NaLi$_3$H$_4$Se$_4$ (C2, No. 5) by PET-MAD-S 1.6+D3(BJ) (machine-learned potential) → modulus of rigidity (Hill average) 7.37 GPa, Hill-averaged Young's modulus 19.42 GPa, max. Γ phonon freq. (computed cell) 2371 1/cm, Hill-averaged Poisson ratio 0.318, polycrystalline P-wave velocity 3.213 km/s, transverse wave speed c$_T$ in a polycrystalline solid 1.659 km/s
YHfP$_2$ (R-3m, No. 166) by PET-MAD-S 1.6 (machine-learned potential) → modulus of rigidity (Hill average) 68.31 GPa, Hill-averaged Young's modulus 169.7 GPa, stiffness matrix element C11 195.7 GPa, stiffness matrix element C12 51.32 GPa, stiffness matrix element C13 80.70 GPa, stiffness matrix element C33 170.6 GPa
CaMg$_3$Te$_4$ (P-43m, No. 215) by PET-OMat-S (machine-learned potential) → modulus of rigidity (Hill average) 7.73 GPa, Hill-averaged Young's modulus 21.42 GPa, max. Γ phonon freq. (computed cell) 256.4 1/cm, MgTe–CaTe mixing energy (F-43m endmembers as reference) 19.40 meV/atom, Hill-averaged Poisson ratio 0.386, polycrystalline P-wave velocity 3.448 km/s
MgCdCuInSe$_4$ (Cm, No. 8) by PBEsol → modulus of rigidity (Hill average) 17.27 GPa, Hill-averaged Young's modulus 46.81 GPa, max. Γ phonon freq. (computed cell) 302.4 1/cm, Mg$_2$CuInSe$_4$–Cd$_2$CuInSe$_4$ mixing energy (Cm endmembers as reference) 0.136 meV/atom, Hill-averaged Poisson ratio 0.355, polycrystalline P-wave velocity 3.871 km/s
BaCu2SiS3Se (P1) by PET-MAD-S 1.6 (machine-learned potential) → modulus of rigidity (Hill average) 19.35 GPa, Hill-averaged Young's modulus 49.93 GPa, Hill-averaged Poisson ratio 0.290, polycrystalline P-wave velocity 3.940 km/s, transverse wave speed c$_T$ in a polycrystalline solid 2.143 km/s, Debye temperature Θ$_D$ from the average sound velocity 250.1 K
BaSr$_2$Mg (Fm-3m, No. 225) by PET-OMat-S (machine-learned potential) → modulus of rigidity (Hill average) 12.07 GPa, Hill-averaged Young's modulus 28.17 GPa, stiffness matrix element C11 25.43 GPa, stiffness matrix element C12 8.42 GPa, stiffness matrix element C44 15.26 GPa, Hill-averaged Poisson ratio 0.167
tetragonal LaVO$_4$ (I4$_1$/amd, No. 141) by PBEsol → modulus of rigidity (Hill average) 34.82 GPa, Hill-averaged Young's modulus 94.97 GPa, stiffness matrix element C11 198.8 GPa, stiffness matrix element C12 38.21 GPa, stiffness matrix element C13 77.83 GPa, stiffness matrix element C33 297.0 GPa
AgAu (Pmma, No. 51) by PET-OMAD-S (machine-learned potential) → modulus of rigidity (Hill average) 35.08 GPa, Hill-averaged Young's modulus 96.86 GPa, Hill-averaged Poisson ratio 0.381, polycrystalline P-wave velocity 3.475 km/s, transverse wave speed c$_T$ in a polycrystalline solid 1.526 km/s, Debye temperature Θ$_D$ from the average sound velocity 200.3 K
Cr$_4$SeS$_7$ (Cm, No. 8) by rVV10 → modulus of rigidity (Hill average) 25.67 GPa, Hill-averaged Young's modulus 66.13 GPa, max. Γ phonon freq. (computed cell) 481.2 1/cm, CrS$_2$–CrSe$_2$ mixing energy (P63/mmc endmembers as reference) 1.641 meV/atom, Hill-averaged Poisson ratio 0.288
Ba$_2$SrSeO$_6$ (Fm-3m, No. 225) by PBEsol → modulus of rigidity (Hill average) 56.65 GPa, Hill-averaged Young's modulus 146.2 GPa, Hill-averaged Poisson ratio 0.291, polycrystalline P-wave velocity 5.591 km/s, transverse wave speed c$_T$ in a polycrystalline solid 3.037 km/s
CsRbCdZrO$_4$ (I-4, No. 82) by MACE-MPA-0 (machine-learned potential) → modulus of rigidity (Hill average) 7.91 GPa, Hill-averaged Young's modulus 21.92 GPa, stiffness matrix element C11 58.10 GPa, stiffness matrix element C12 23.32 GPa, stiffness matrix element C13 30.15 GPa, stiffness matrix element C33 29.51 GPa
YIn$_2$Al (P4/mmm, No. 123) by vdW-DF2 → modulus of rigidity (Hill average) 20.48 GPa, Hill-averaged Young's modulus 53.18 GPa, stiffness matrix element C11 71.05 GPa, stiffness matrix element C12 29.02 GPa, stiffness matrix element C13 31.51 GPa, stiffness matrix element C33 68.85 GPa
CaInGaTe2S2 (P1) by PET-MAD-S 1.6 (machine-learned potential) → modulus of rigidity (Hill average) 12.88 GPa, Hill-averaged Young's modulus 32.42 GPa, Hill-averaged Poisson ratio 0.259, polycrystalline P-wave velocity 3.021 km/s, transverse wave speed c$_T$ in a polycrystalline solid 1.723 km/s, Debye temperature Θ$_D$ from the average sound velocity 184.0 K
Sn$_2$Au$_4$SbBi (I4/mmm, No. 139) by PBEsol → modulus of rigidity (Hill average) 18.56 GPa, Hill-averaged Young's modulus 52.01 GPa, Hill-averaged Poisson ratio 0.401
LiPbIrH$_6$ (F-43m, No. 216) by SevenNet-0 (machine-learned potential) (remark: doubtful: the cell is unstable against strain in DFT) → modulus of rigidity (Hill average) 8.52 GPa, Hill-averaged Young's modulus 24.05 GPa, stiffness matrix element C11 61.69 GPa, stiffness matrix element C12 37.57 GPa, stiffness matrix element C44 6.73 GPa, Hill-averaged Poisson ratio 0.412
In5NAs4 (Imm2) by PET-OMat-S (machine-learned potential) → modulus of rigidity (Hill average) 26.29 GPa, Hill-averaged Young's modulus 67.85 GPa, Hill-averaged Poisson ratio 0.291, Vickers hardness (empirical model) 3.969 GPa, polycrystalline P-wave velocity 3.990 km/s, transverse wave speed c$_T$ in a polycrystalline solid 2.168 km/s
RbFeSe2 (I-4m2) by SevenNet-0 (machine-learned potential) (remark: not the ground state) → modulus of rigidity (Hill average) 12.12 GPa, Hill-averaged Young's modulus 31.23 GPa, stiffness matrix element C11 49.07 GPa, stiffness matrix element C12 12.68 GPa, stiffness matrix element C13 16.88 GPa, stiffness matrix element C33 32.68 GPa
ZnNi$_5$V$_4$O$_{16}$ (C2/m, No. 12) by PBEsol → modulus of rigidity (Hill average) 64.24 GPa, Hill-averaged Young's modulus 167.8 GPa, max. Γ phonon freq. (computed cell) 833.0 1/cm, maximum spin magnetic moment on a single atom 1.486 μ_B, Zn$_3$V$_2$O$_8$–Ni$_3$V$_2$O$_8$ mixing energy (Cmce endmembers as reference) 2.471 meV/atom, Hill-averaged Poisson ratio 0.306
Zn$_2$Ni$_3$As (R-3m, No. 166) by MACE-MPA-0 (machine-learned potential) → modulus of rigidity (Hill average) 48.86 GPa, Hill-averaged Young's modulus 129.6 GPa, stiffness matrix element C11 169.3 GPa, stiffness matrix element C12 78.55 GPa, stiffness matrix element C13 93.88 GPa, stiffness matrix element C33 285.2 GPa
half-Heusler TiIrAs (F-43m) by PET-OMat-S (machine-learned potential) → modulus of rigidity (Hill average) 48.81 GPa, Hill-averaged Young's modulus 132.9 GPa, stiffness matrix element C11 203.3 GPa, stiffness matrix element C12 138.1 GPa, stiffness matrix element C44 63.95 GPa, Hill-averaged Poisson ratio 0.361
GaBN$_2$ (Cm, No. 8) by PET-OMAD-S (machine-learned potential) → modulus of rigidity (Hill average) 162.0 GPa, Hill-averaged Young's modulus 400.1 GPa, max. Γ phonon freq. (computed cell) 1003 1/cm, GaN–BN mixing energy (P63mc endmembers as reference) 344.5 meV/atom, Hill-averaged Poisson ratio 0.235, Vickers hardness (empirical model) 24.46 GPa
NaHSe (Ama2) by PET-MAD-S 1.6 (machine-learned potential) → modulus of rigidity (Hill average) 3.19 GPa, Hill-averaged Young's modulus 8.86 GPa, Hill-averaged Poisson ratio 0.390, polycrystalline P-wave velocity 2.773 km/s, transverse wave speed c$_T$ in a polycrystalline solid 1.179 km/s, Debye temperature Θ$_D$ from the average sound velocity 136.0 K
In4AlAs5 (R3m) by MACE-MPA-0 (machine-learned potential) → modulus of rigidity (Hill average) 22.02 GPa, Hill-averaged Young's modulus 58.23 GPa, stiffness matrix element C11 91.14 GPa, stiffness matrix element C12 39.64 GPa, stiffness matrix element C13 32.81 GPa, stiffness matrix element C33 99.52 GPa
NaCl-type ScAs by r2SCAN → modulus of rigidity (Hill average) 60.44 GPa, Hill-averaged Young's modulus 148.5 GPa, stiffness matrix element C11 202.3 GPa, stiffness matrix element C12 35.83 GPa, stiffness matrix element C44 48.68 GPa, max. Γ phonon freq. (computed cell) 241.9 1/cm